First-principles data

Task: estimate the optB88-vdW result for Rb2BrCl (#123).
Answer: enthalpy of formation -2.12 eV/atom

Task: estimate the DFT (LDA) result for AgSbSe2 (#123).
Answer: enthalpy of formation -0.10 eV/atom
Measurements on AgSbSe2 (Fm-3m) find a formation enthalpy of -91 kJ/mol (298 K, EMF).

Task: estimate the DFT (LDA) result for Lu3In2As5 (lutetium indium arsenide) (#12) (remark: doubtful).
Answer: enthalpy of formation -0.80 eV/atom

Q: What does PBE+D3(BJ) give for SeS (#1) (P1 configuration, 67% heteroatomic pairs)?
A: The enthalpy of formation is -0.02 eV/atom.

Task: estimate the DFT-PBEsol result for NaLiTa2O6 (R3).
Answer: enthalpy of formation -2.69 eV/atom

Task: estimate the TPSS result for MgMnTe2 (magnesium manganese telluride) (#115) (remark: doubtful: it includes the strain energy of another functional's geometry).
Answer: enthalpy of formation -0.53 eV/atom

Q: What does rev-vdW-DF2 give for WHf3Se2Te6 (#156)?
A: The enthalpy of formation is -0.61 eV/atom.

Task: estimate the DFT-PBEsol result for Nb2HfSi6 (niobium hafnium silicide) (#21).
Answer: enthalpy of formation -0.65 eV/atom

Q: What does PET-OMat-S (machine-learned potential) give for Al2AsSb (R3m)?
A: The enthalpy of formation is -0.28 eV/atom.

Q: What does DFT-PBEsol give for GaAl2BN4 (#1) (remark: doubtful: it includes the strain energy of another functional's geometry)?
A: The enthalpy of formation is -1.00 eV/atom.

Task: estimate the rev-vdW-DF2 result for MgGeTe3 (#6).
Answer: enthalpy of formation -0.28 eV/atom

Q: What does DFT-PBEsol give for SnSiO3 (Cm)?
A: The enthalpy of formation is -2.03 eV/atom.